First-principles data

Cs2PNO6 in Pm (-1% biaxial strain in the (100) plane) was studied in WC, where its me* equals 1.14 m0.

Within DFT (PBEsol), GePbCSn in P3m1 is found to have an E_f of 0.75 eV atom⁻¹.

Within revTPSS, CuPt-ordered InGaSb2 is found to have a calculated energy band gap of 0.00 eV. In experiments on Ga0.5In0.5Sb (alloy, F-43m), the band gap is 0.34 eV.

Within revTPSS, Si7C3 in R3m, No. 160 (remark: doubtful: it includes the strain energy of another functional's geometry) is found to have an E_f of 0.13 eV atom⁻¹.